Simulation summary

| Formula | Space group | Theory | Remark | ΔEf [eV/atom] |
|---|---|---|---|---|
| Sn2Al3CuZr3 | P-62m | hybrid DFT (HSE06) | doubtful: it includes the strain energy of another functional's geometry | -0.5 |
| InCuPdTi | F-43m | DFT (r2SCAN) | - | -0.4 |
| Hf3ScC2S2 | P3m1 | rev-vdW-DF2 | - | -1.6 |
| Ni4CaSiP2 | P4/mmm | MS-B86bl | - | -0.6 |
| TiHf2GeO8 | Cmm2 | DFT (r2SCAN) | - | -3.1 |
| Sb2AlP2As | P-3m1 | hybrid DFT (HSE06) | doubtful: it includes the strain energy of another functional's geometry | 0.0 |
| NbPtCu4 | F-43m | DFT (r2SCAN) | - | -0.2 |
| Rb3CsS2 | P-4m2 | DFT (LDA) | doubtful: it includes the strain energy of another functional's geometry | -1.1 |
| Au2NbTaLa | I-4m2 | DFT (LDA) | doubtful: it includes the strain energy of another functional's geometry | -0.1 |
| Zr3Ga | P63/mmc | DFT (r2SCAN) | - | -0.3 |
| Y3LaO4Br2I2 | I4mm | HSE06+D3(BJ) | - | -3.2 |
| Y2La3Si2O12 | C2/m | DFT (r2SCAN) | - | -3.4 |
| Cu3PTe4 | P-43m | DFT (r2SCAN) | - | 0.0 |
| BiCa2Sb2 | Immm | DFT (LDA) | - | -0.8 |
| Mo5W3 | Im-3m | PET-OMat-S (machine-learned potential) | - | 0.0 |
| CdZn5S2Se4 | P1 | DFT (PBEsol) | - | -0.7 |
| IrCu2Al | F-43m | hybrid DFT (HSE06) | - | -0.4 |
| Ti4La4SiGeO18 | Cm | BEEF-vdW | - | -3.2 |
| GaZn2Rh | P63/mmc | PET-OMat-S (machine-learned potential) | - | -0.3 |
| TiScB4 | Immm | hybrid DFT (HSE06) | - | -1.0 |
| CdKSbBrF5 | P1 | hybrid DFT (HSE06) | - | -2.2 |
| PtK2P2 | Cmcm | hybrid DFT (HSE06) | - | -0.6 |
| Sc2S2Te | Immm | PET-OMAD-S (machine-learned potential) | - | -1.7 |
| PdV3Ti2 | R-3m | DFT (r2SCAN) | - | -0.2 |
| FeNbP | F-43m | PET-OMat-S+D3(BJ) (machine-learned potential) | - | -0.7 |
| Ge5SSe2Te2 | Cm | DFT (r2SCAN) | - | -0.1 |
| ZrNbC2 | R3m | MS2 | doubtful: it includes the strain energy of another functional's geometry | -0.5 |
| Ta4Al3 | P6/mmm | TM | - | -0.2 |
| Mg2SnPbS2Se2 | Cm | DFT (PBEsol) | - | -0.9 |
| RuNbTa2N4 | Pmm2 | DFT (PBEsol) | - | -0.8 |
| YRa2AsO6 | Fm-3m | DFT (PBEsol) | - | -2.6 |
| Fr2BaCl4 | I4/mmm | DFT (r2SCAN) | - | -2.5 |